Simulation summary

| Compound | Symmetry | Case | Functional | Surface energy γ [J m-2] |
|---|---|---|---|---|
| tetragonal Ni5GaAl2(116) slab | I4/mmm, no. 139 | no spin | DFT (r2SCAN) | 2.06 |
| cubic Ni3Al15Ge4(111) slab | Im-3m, no. 229 | no spin | DFT (r2SCAN) | 1.21 |
| hexagonal ZrTaNi6(20-21) slab | P-6m2, no. 187 | no spin | DFT (r2SCAN) | 2.47 |
| AlB2 | P6/mmm | (0001) surface | DFT (r2SCAN) | 1.04 |
| hexagonal ErCu4Be(30-31) slab | P-6m2, no. 187 | - | DFT (r2SCAN) | 1.67 |
| ZrGa2 | I41/amd | (001) surface | r2SCAN+rVV10 | 1.46 |
| orthorhombic NdLuO3(110) slab | Pnma, no. 62 | - | DFT (r2SCAN) | 1.54 |
| monoclinic thorium triselenide(001) slab | P21/m, no. 11 | - | r2SCAN+rVV10 | 0.15 |
| Mg3Au2Zn | P-3m1 | (10-11) surface | DFT (r2SCAN) | 0.98 |
| Zr3GaO | Cmcm | (132) surface | DFT-LDA | 2.05 |
| Pd5Se4 | P21/c | (001) surface | r2SCAN+rVV10 | 0.78 |
| orthorhombic Fe2AlB2(061) slab | Cmmm, no. 65 | - | DFT (r2SCAN) | 2.40 |